Calculated properties

At the MS-B86bl level, monoclinic K2BaSrI6 [C2/m] shows a formation energy of -1.73 eV/atom.
According to r²SCAN, triclinic MgGa2S3Te [P1] has a formation energy of -0.95 eV/atom.
At the rev-vdW-DF2 level, trigonal SnPtS4 [P3m1] ((2,2) superlattice) shows a formation energy of -0.49 eV/atom.
At the HSE level, BaSrNF [R3m] shows a formation energy of -1.85 eV/atom.
At the revTPSS level, trigonal Zr3S5Te [P3m1] (remark: doubtful: it includes the strain energy of another functional's geometry) shows a formation energy of -1.47 eV/atom.
According to HSE, tetragonal RbAgSe [P4/nmm] has a formation energy of -0.75 eV/atom.
According to SevenNet-l3i5 (machine-learned potential), orthorhombic AgAl [Amm2] has a formation energy of -0.03 eV/atom.
At the AM05 level, tetragonal IrNiCu [I4mm] shows a formation energy of 0.11 eV/atom.
At the HSE level, tetragonal YPd2Ge2 [I4/mmm] shows a formation energy of -0.96 eV/atom.
According to SOGGA, Hg3NBr3 [Pm] has a formation energy of -0.10 eV/atom.
According to AM05, rhombohedral CaPdO3 [R-3] (remark: doubtful: it includes the strain energy of another functional's geometry) has a formation energy of -1.42 eV/atom.
At the r²SCAN level, rhombohedral HgZn3S2Te2 [R3m] shows a formation energy of -0.56 eV/atom.